First-principles data

Task: estimate the HSE06 result for an H interstitial near where HfO2 meets the (110) face of GaAs (1.9 Å into the GaAs from interface 2, the lower (110) face of GaAs against HfO2, bonded to 1 As + 1 Ga at charge +1, bonded to 1 Ga at charge -1) (remark: one site in one model; its depth differs with its charge).
Answer: net spin moment, q = +1 0.00 μB, shortest interatomic distance from the H atom to a bonded neighbour, As, charge state +1 1.530 Å and net atomic charge on the H atom from IAO population analysis, charge state +1 -0.05 e

Q: What does HSE06 give for Al on Si's site near the interface of Si3N4 on the polar faces of Al0.25Ga0.75N (1.7 Å into the amorphous Si3N4 from interface 1, the metal face, (0001), of Al0.25Ga0.75N against Si3N4, at a site bonded to 4 N) (remark: one site in one model)?
A: The net spin moment, q = -1 is 0.00 μB, the shortest interatomic distance from the Al atom to a bonded neighbour, N, charge state -1 is 1.813 Å and the net atomic charge on the Al atom from IAO population analysis, charge state -1 is 1.09 e.

Task: estimate the HSE06 result for Mg substituting for In near the a-HfO2/a-In3GaZn2O8 interface (interface 2, depth 1.1 Å into a-In3GaZn2O8, 6 oxygen neighbors) (remark: one site in one model).
Answer: net spin moment, q = 0 1 μB, shortest interatomic distance from the Mg atom to a bonded neighbour, O, charge state 0 2.102 Å, net atomic charge on the Mg atom from IAO population analysis, charge state 0 1.65 e and largest atomic Hirshfeld spin population, on O, charge state 0 0.72 μB

Task: estimate the HSE06 result for interstitial H near the nitrided SiO2/4H-SiC(11-20) interface (depth of 4.9 Å in amorphous SiO2 from interface 2, 1 O neighbor(s) in charge state +1, 1 Si neighbor(s) in charge state -1) (remark: one site in one model; its depth differs with its charge).
Answer: net spin moment, q = -1 0.00 μB, shortest interatomic distance from the H atom to a bonded neighbour, Si, charge state -1 1.518 Å and net atomic charge on the H atom from IAO population analysis, charge state -1 -0.29 e

Q: What does HSE06 give for an N vacancy plus F close to the interface between Si3N4 and a polar face of GaN (amorphous Si3N4 on GaN(000-1) (N face), interface no. 2, 1.4 Å from the interface into the Si3N4) (remark: one site in one model)?
A: The net spin moment, q = +2 is 0.00 μB, the shortest interatomic distance from the F atom to a bonded neighbour, Si, charge state +2 is 1.727 Å and the net atomic charge on the F atom from IAO population analysis, charge state +2 is -0.42 e.

Q: What does rev-vdW-DF2 on r2SCAN+rVV10 geometries give for one HCl molecule on free-standing monolayer 1H-MoS2 with a vacancy of one Mo and all its six S neighbours (in its physisorption well) (remark: the molecule can also react with the sheet)?
A: The total magnetic moment is 6 μB.

Task: estimate the HSE06 result for a Si-site vacancy close to the interface of a Hf0.5Zr0.5O2/SiO2 bilayer on Si(001) (interface 1: upper (001) face of Si next to SiO2, distance into Si: 1.7 Å, site coordination: 4 Si) (remark: one site in one model).
Answer: net spin moment, q = -2 0.00 μB and d_min(Si–Si) across the vacancy, q = -2 2.74 Å

Task: estimate the HSE06 result for an N dangling bond backed by three Ga, with the N replaced by Se, near the Al2O3/GaN(0001) interface (1.2 Å from the Al2O3/N-face GaN(000-1) interface (interface 2), on the GaN side) (remark: one site in one model).
Answer: net spin moment, q = 0 0.00 μB, shortest interatomic distance from the Se atom to a bonded neighbour, Ga, charge state 0 2.365 Å and net atomic charge on the Se atom from IAO population analysis, charge state 0 -0.07 e

Task: estimate the HSE06 result for N substituting for O near the interface of Al2O3 on Al0.25Ga0.75N(0001) (2.8 Å into amorphous Al2O3 from interface 1 (Ga face, (0001), of Al0.25Ga0.75N), site bonded to 4 Al) (remark: one site in one model).
Answer: net spin moment, q = 0 1 μB, shortest interatomic distance from the N atom to a bonded neighbour, Al, charge state 0 1.794 Å, net atomic charge on the N atom from IAO population analysis, charge state 0 -0.81 e and largest atomic Hirshfeld spin population, on N, charge state 0 0.67 μB

Task: estimate the HSE06+D3(BJ) result for an O dangling bond (backed by one Si) with F in place of the O near the interface of amorphous SiO2 on monolayer MoS2 (1.5 Å from interface 1 on the amorphous SiO2 side) (remark: one site in one model).
Answer: net spin moment, q = 0 0.00 μB, shortest interatomic distance from the F atom to a bonded neighbour, Si, charge state 0 1.586 Å and net atomic charge on the F atom from IAO population analysis, charge state 0 -0.55 e

Q: What does HSE06 give for an O vacancy with added 2 H near the interface of Al2O3 on In0.5Ga0.5As(110) (0.3 Å into the amorphous Al2O3 from interface 1, the upper (110) face of In0.5Ga0.5As against Al2O3) (remark: one site in one model)?
A: The net spin moment, q = +2 is 0.00 μB.

Task: estimate the HSE06 result for a regular Si-Si bond with an added H atom near the SiO2/Si0.75Ge0.25(001) interface, Si0.75Ge0.25 strained to Si (Si0.75Ge0.25 side of interface 1, d = 1.5 Å) (remark: one site in one model; the passivant doesn't stay bonded at the defect; the defect moves or rebonds away from this site).
Answer: net spin moment, q = 0 1 μB, shortest interatomic distance from the H atom to a bonded neighbour, Ge, charge state 0 1.578 Å, net atomic charge on the H atom from IAO population analysis, charge state 0 -0.06 e and largest atomic Hirshfeld spin population, on Ge, charge state 0 0.41 μB

Q: What does HSE06 give for oxygen-vacancy–chlorine complex near the interface of an amorphous ZrO2 film on amorphous Al2O3 (0.1 Å from interface 1 on the amorphous Al2O3 side) (remark: one site in one model)?
A: The net spin moment, q = 0 is 1 μB, the shortest interatomic distance from the Cl atom to a bonded neighbour, Al, charge state 0 is 2.238 Å, the net atomic charge on the Cl atom from IAO population analysis, charge state 0 is -0.15 e and the largest atomic Hirshfeld spin population, on Zr, charge state 0 is 0.36 μB.

Q: What does HSE06 give for an O vacancy with added NH near the interface of amorphous HfO2 on amorphous InGa3Zn2O8 (0.7 Å into the amorphous InGa3Zn2O8 from interface 1) (remark: one site in one model; the passivant doesn't stay bonded at the defect)?
A: The net spin moment, q = +5 is 1 μB and the largest atomic Hirshfeld spin population, on N, charge state +5 is 0.56 μB.

Q: What does HSE06+D3(BJ) give for V_O near the a-HfO2/1L-MoS2 interface (interface 2, depth 5.0 Å into a-HfO2, 3 hafnium neighbors) (remark: one site in one model)?
A: The net spin moment, q = 0 is 0.00 μB and the d_min(Hf–Hf) across the vacancy, q = 0 is 3.44 Å.

Task: estimate the HSE06 result for a Si vacancy with added H near the interface of SiO2 on Si(001) (model 2) (2.7 Å deep in Si, measured from interface 1) (remark: one site in one model).
Answer: net spin moment, q = -1 0.00 μB, shortest interatomic distance from the H atom to a bonded neighbour, Si, charge state -1 1.505 Å and net atomic charge on the H atom from IAO population analysis, charge state -1 -0.08 e

Q: What does HSE06 give for substitutional Ru on the Te site in freestanding 2H-MoTe2 monolayer (remark: such sites, shapes and spins missed their lab check)?
A: The total magnetic moment (spin only) in charge state +1 is 3 μB, the nearest-neighbor Ru–Mo distance in charge state +1 is 2.55 Å, the net atomic charge of Ru from Bader analysis, charge state +1 is -0.08 e, the total magnetic moment (spin only) in charge state 0 is 0.0 μB, the nearest-neighbor Ru–Mo distance in charge state 0 is 2.33 Å and the net atomic charge of Ru from Bader analysis, charge state 0 is -0.35 e.

Task: estimate the HSE06-D3(BJ) on r2SCAN+rVV10 geometries result for a single nitrogen atom on a suspended single-layer 1H-WS2 membrane with one sulfur atom missing from its upper side (final site for approach from below).
Answer: total magnetic moment 1 μB and calculated zone-center energy gap in a periodic sheet of 80 atoms 1.51 eV

Task: estimate the HSE06+D3(BJ) result for V_O near the a-Al2O3/1L-MoS2 interface (interface 1, depth 1.5 Å into a-Al2O3, 3 aluminum neighbors) (remark: one site in one model).
Answer: net spin moment, q = +2 0.00 μB and d_min(Al–Al) across the vacancy, q = +2 3.23 Å

Task: estimate the HSE06 result for a Ge vacancy near the interface of a pseudomorphic Ge layer grown on Si(001) (2.2 Å into Ge from interface 1, 4-fold Ge-coordinated site) (remark: one site in one model).
Answer: net spin moment, q = -1 1 μB, d_min(Ge–Ge) across the vacancy, q = -1 2.78 Å and largest atomic Hirshfeld spin population, on Ge, charge state -1 0.17 μB

Q: What does HSE06 give for interstitial C near the interface of Al2O3 on 4H-SiC(0001) (0.5 Å into the amorphous Al2O3 from interface 2, the C face, (000-1), of 4H-SiC against Al2O3, bonded to 1 C + 3 Si at charge +2, bonded to 2 Al + 1 C + 1 Si at charge -4) (remark: one site in one model; involves a charge that breaks a bond of the interface's own)?
A: The net spin moment, q = -1 is 1 μB, the shortest interatomic distance from the C atom to a bonded neighbour, O, charge state -1 is 1.317 Å, the net atomic charge on the C atom from IAO population analysis, charge state -1 is 0.13 e and the largest atomic Hirshfeld spin population, on C, charge state -1 is 0.56 μB.

Q: What does HSE06-D3(BJ) on r2SCAN+rVV10 geometries give for a single fluorine atom on a pristine suspended single-layer 1H-WSe2 membrane (atom at the site where it lands)?
A: The total magnetic moment is 1 μB and the calculated zone-center energy gap in a periodic sheet of 81 atoms is 0.91 eV.

Q: What does HSE06 give for a Ga vacancy near the interface of SiO2 on the polar faces of Al0.25Ga0.75N (site 5.8 Å inside Al0.25Ga0.75N from interface 1, where the metal face (0001) of Al0.25Ga0.75N meets SiO2, with 4 N nearest neighbours) (remark: one site in one model)?
A: The net spin moment, q = -1 is 2 μB, the d_min(N–N) across the vacancy, q = -1 is 3.44 Å and the largest atomic Hirshfeld spin population, on N, charge state -1 is 0.74 μB.

Q: What does HSE06 give for N on O's site with added H near the interface of amorphous Al2O3 on ZnO(11-20) (ZnO side of interface 1, d = 2.3 Å) (remark: one site in one model)?
A: The net spin moment, q = +2 is 0.00 μB.

Task: estimate the HSE06 result for oxygen interstitial near the heterointerface of an amorphous Al2O3 film on amorphous InGa3Zn2O8 (interface 1, 2.2 Å into a-InGa3Zn2O8, bonds to 1 Al + 1 In + 1 Zn (q = +2) and to 2 Al + 1 Ga + 1 Zn (q = -2)) (remark: one site in one model; the defect moves or rebonds away from this site).
Answer: net spin moment, q = +1 1 μB, shortest interatomic distance from the O atom to a bonded neighbour, Al, charge state +1 1.768 Å, net atomic charge on the O atom from IAO population analysis, charge state +1 -1.03 e and largest atomic Hirshfeld spin population, on O, charge state +1 0.50 μB

Q: What does RPBE-D3(0) on r2SCAN+rVV10 geometries give for a single NO molecule on a suspended graphene membrane with one hydrogen-passivated pore (six atoms of one ring removed, 6 edge sites, one H per site) (noncovalently adsorbed)?
A: The total magnetic moment is 1 μB.

Task: estimate the HSE06 result for an adatom of Ta on free-standing monolayer 2H-WS2 (remark: the same atoms are lower as another defect; such sites, shapes and spins missed their lab check).
Answer: total magnetic moment (spin only) in charge state -1 0.0 μB, nearest-neighbor Ta–S distance in charge state -1 2.33 Å, perpendicular height of the Ta atom above the sheet's outermost atomic plane for q = -1 0.12 Å and net atomic charge of Ta from Bader analysis, charge state -1 1.28 e

Q: What does HSE06+D3(BJ) give for an S vacancy with added F near the interface of amorphous HfO2 on monolayer WS2 (1.5 Å into the monolayer WS2 from interface 1) (remark: one site in one model)?
A: The net spin moment, q = 0 is 1 μB, the shortest interatomic distance from the F atom to a bonded neighbour, W, charge state 0 is 2.130 Å, the net atomic charge on the F atom from IAO population analysis, charge state 0 is -0.49 e and the largest atomic Hirshfeld spin population, on W, charge state 0 is 0.69 μB.

Task: estimate the HSE06 result for N vacancy close to the GaN(1-100)/SiO2 interface (0.5 angstroms inside the GaN from interface 1, at a site with 3 Ga and 1 Si bonds) (remark: one site in one model; the defect moves or rebonds away from this site).
Answer: net spin moment, q = +3 0.00 μB and d_min(Ga–Ga) across the vacancy, q = +3 3.17 Å

Q: What does HSE06 give for N substituting for O near the interface of Al2SiO5 on GaN(0001) (0.8 Å from interface 1 into the amorphous Al2SiO5 layer, Ga-polar GaN(0001) in contact with a-Al2SiO5, site with 2 Al, 1 Ga nearest neighbours) (remark: one site in one model)?
A: The net spin moment, q = -1 is 0.00 μB, the shortest interatomic distance from the N atom to a bonded neighbour, Al, charge state -1 is 1.778 Å and the net atomic charge on the N atom from IAO population analysis, charge state -1 is -1.09 e.

Task: estimate the HSE06 result for hydrogen interstitial near the heterointerface of an amorphous HfO2 film on amorphous In2O3 (depth of 4.9 Å in amorphous In2O3 from interface 1, 1 O neighbor(s) in charge state +1, 1 In neighbor(s) in charge state -1) (remark: one site in one model).
Answer: net spin moment, q = +1 0.00 μB, shortest interatomic distance from the H atom to a bonded neighbour, O, charge state +1 0.974 Å and net atomic charge on the H atom from IAO population analysis, charge state +1 0.39 e

Q: What does HSE06 give for a Ge dangling bond (backed by two Ge and one Si) with added Cl near the interface of SiO2 on relaxed Si0.25Ge0.75(001) (Si0.25Ge0.75 side of interface 2, d = 0.5 Å) (remark: one site in one model)?
A: The net spin moment, q = 0 is 0.00 μB, the shortest interatomic distance from the Cl atom to a bonded neighbour, Ge, charge state 0 is 2.184 Å and the net atomic charge on the Cl atom from IAO population analysis, charge state 0 is -0.28 e.